Simulation summary

When Sc3RuAg2 in P4/mmm (-1% uniaxial strain along [001]) is calculated with HSEsol, the lowest q = 0 optical phonon frequency ν_opt (minus sign if imaginary) is 80.46 1/cm.
When ScTaO4 (scandium tantalum oxide) in I41/a, #88 is calculated with r2SCAN, the lowest q = 0 optical phonon frequency ν_opt (minus sign if imaginary) is 76.93 1/cm, the average electronic part of the relative permittivity is 4.911, the mean long-wavelength refractive index is 2.216 and the optical birefringence (extraordinary minus ordinary) is -0.106.
We ran PBEsol on Zn5S3SeTe in R3m, #160 (+3% biaxial (10-10) strain at constant perpendicular cell length) and found that its lowest q = 0 optical phonon frequency ν_opt (minus sign if imaginary) is 37.22 1/cm.
When Hf2GaC (hafnium gallium carbide) in R-3m, #166 is calculated with PBEsol, the lowest q = 0 optical phonon frequency ν_opt (minus sign if imaginary) is 117.8 1/cm, the phonon resistivity ρph perpendicular to c at T = 300 K is 12.03 uOhm cm, the ρc (phonon-limited, 300 K) is 41.76 uOhm cm, the EPC constant λ is 0.275 and the 300 K electron mean free path is 11.04 nm.